Task: estimate the GGA-PBEsol result for Cs6BiSbTe6 (space group #160).
Answer: optical absorption threshold at 10 per micron 1.953 eV, power reflection coefficient at 589 nm 25.87 %, index of refraction n for 589 nm light 2.994, extinction coefficient at 589 nm 0.451, index of refraction n for 193 nm light 1.228 and extinction coefficient at 193 nm 1.503